Computed values

At the PBEsol level, a film with its surfaces parallel to the (101) planes of GdCo2B2 (around 10 angstroms thick, outermost cobalt swapped out for platinum) shows a density of states within about 0.2 eV of the Fermi energy of 0.663 states/eV per atom, a DOS spin polarization near E_F of 2.83 % and a largest atomic spin magnetic moment of 6.986 μ_B.

At the LDA level, TiPt3 [I4/mmm] shows a density of states within about 0.2 eV of the Fermi energy of 0.627 states/eV per atom and an average v_F of 3.339 10⁵ m/s.

At the PBEsol level, the (110) face of Co2PdNi2 [I4/mmm] (5.4 Å thick layer) shows a density of states within about 0.2 eV of the Fermi energy of 1.506 states/eV per atom, a DOS spin polarization near E_F of -75.50 % and a largest atomic spin magnetic moment of 2.002 μ_B.

According to PBEsol, the (10-10) surface of Ca2Mg3Zn [P63/mmc] (5.3 Å film) has a density of states within about 0.2 eV of the Fermi energy of 0.869 states/eV per atom.

According to PBEsol, Pt2Ni5Ga2 [C2/m] has a density of states within about 0.2 eV of the Fermi energy of 1.137 states/eV per atom, a Hill-averaged shear modulus G_H of 60.15 GPa, a VRH-averaged elastic modulus E of 165.3 GPa, a ν (Hill average) of 0.374, a longitudinal acoustic velocity (polycrystalline average) of 4.888 km/s and a transverse elastic wave velocity in the polycrystal of 2.192 km/s.

According to PBEsol, a film with its surfaces parallel to the (100) planes of SrPd2P4 (~10 Å thick, indexed on the ordered crystal's axes) has a density of states within about 0.2 eV of the Fermi energy of 0.198 states/eV per atom.

According to optB88-vdW, the (100) face of V5Mo [C2/m] (11.0 Å thick layer) has a density of states within about 0.2 eV of the Fermi energy of 1.458 states/eV per atom.

According to optB88-vdW, the (010) face of IrRhAl4 [C2/m] (3.6 Å thick layer) (remark: doubtful) has a density of states within about 0.2 eV of the Fermi energy of 0.387 states/eV per atom.

According to HSE06, the (10-10) face of Sc4IrCu2Zn [R-3m] (6.6 Å thick layer) has a density of states within about 0.2 eV of the Fermi energy of 0.565 states/eV per atom.

According to r2SCAN+D3(BJ), the (101) face of Hf5RhSb2 [I4/mcm] (12.2 Å thick layer) has a density of states within about 0.2 eV of the Fermi energy of 0.871 states/eV per atom.

At the HSE03 level, the (10-10) surface of Ni2Si [P-62m] (11.1 Å film) shows a density of states within about 0.2 eV of the Fermi energy of 0.360 states/eV per atom.

At the r2SCAN level, the (10-10) surface of Fe6SiGe2 [P-62m] (11.2 Å film) shows a density of states within about 0.2 eV of the Fermi energy of 0.559 states/eV per atom, a DOS spin polarization near E_F of -47.34 % and a largest atomic spin magnetic moment of 2.868 μ_B.

At the HISS level, the (110) surface of RuPt8 [I4/mmm] (17.6 Å film) shows a density of states within about 0.2 eV of the Fermi energy of 0.877 states/eV per atom.

According to HSE12s, the (11-20) face of ScPt4Al3 [R-3m] (10.7 Å thick layer) has a density of states within about 0.2 eV of the Fermi energy of 0.300 states/eV per atom.

According to r2SCAN, the (11-20) surface of BaSrPtZn [R3m] (6.7 Å film) has a density of states within about 0.2 eV of the Fermi energy of 0.642 states/eV per atom.

According to r2SCAN, the (001) surface of MoCo2 [Cmcm] (4.1 Å film) has a density of states within about 0.2 eV of the Fermi energy of 1.323 states/eV per atom, a DOS spin polarization near E_F of -11.94 % and a largest atomic spin magnetic moment of 1.615 μ_B.

According to HSE06, CaY2Cu6 [P6/mmm] has a density of states within about 0.2 eV of the Fermi energy of 0.434 states/eV per atom.

According to HSE06, the (100) surface of Mg2Zn2Al [P4/mbm] (6.6 Å film) (remark: doubtful) has a density of states within about 0.2 eV of the Fermi energy of 0.350 states/eV per atom.

At the HSE12s level, the (11-20) surface of SrGaSi [P-6m2] (4.2 Å film) (remark: doubtful) shows a density of states within about 0.2 eV of the Fermi energy of 0.848 states/eV per atom.

According to rev-vdW-DF2, a film with its surfaces parallel to the (11-20) planes of YScAu2Ga2 (around 9 angstroms thick, outermost gold swapped out for silver) has a density of states within about 0.2 eV of the Fermi energy of 0.592 states/eV per atom.

According to LDA, ruthenium(III) iodide (RuI3) [P-31m] has a density of states within about 0.2 eV of the Fermi energy of 1.242 states/eV per atom and a largest atomic spin magnetic moment of 0.000 μ_B.

At the AM05 level, the (110) face of Pt3Au [Pmmm] (9.1 Å thick layer) shows a density of states within about 0.2 eV of the Fermi energy of 1.518 states/eV per atom.

At the LDA level, a film with its surfaces parallel to the (100) planes of TaIr2Ga (approximately 8 Å in thickness, {110}-oriented in the parent tetragonal frame, indium in place of the outermost gallium) (remark: doubtful) shows a density of states within about 0.2 eV of the Fermi energy of 0.622 states/eV per atom.

According to HISS, the (100) face of Sc4CNO2 [I4/mmm] (11.2 Å thick layer) has a density of states within about 0.2 eV of the Fermi energy of 0.135 states/eV per atom.

At the HSE06 level, the (110) face of Ba3Ga2 [C2/c] (18.4 Å thick layer) shows a density of states within about 0.2 eV of the Fermi energy of 0.587 states/eV per atom.

According to PBEsol, the (110) face of MgNb2Ir3 [P4/mmm] (8.3 Å thick layer) (remark: doubtful) has a density of states within about 0.2 eV of the Fermi energy of 0.809 states/eV per atom.

According to HSE06, the (110) face of Mg3PdAu [Cmcm] (9.0 Å thick layer) (remark: doubtful) has a density of states within about 0.2 eV of the Fermi energy of 0.275 states/eV per atom.

At the TM level, HfTiCu3 [P4/nmm] shows a density of states within about 0.2 eV of the Fermi energy of 0.503 states/eV per atom.

At the PBEsol level, a film with its surfaces parallel to the (10-11) planes of Fe3Ga2 (around 8 angstroms thick, outermost iron swapped out for copper) shows a density of states within about 0.2 eV of the Fermi energy of 0.739 states/eV per atom, a DOS spin polarization near E_F of -31.10 % and a largest atomic spin magnetic moment of 2.054 μ_B.

At the r2SCAN level, a film with its surfaces parallel to the (11-20) planes of TiAuAl (around 9 angstroms thick, outermost aluminum swapped out for indium) shows a density of states within about 0.2 eV of the Fermi energy of 0.881 states/eV per atom.

At the r2SCAN level, the (100) surface of NiSi2P3 [Imm2] (3.5 Å film) (remark: doubtful) shows a density of states within about 0.2 eV of the Fermi energy of 0.422 states/eV per atom.

At the optB86b-vdW level, SnTe5 [P2/m] shows a density of states within about 0.2 eV of the Fermi energy of 0.454 states/eV per atom.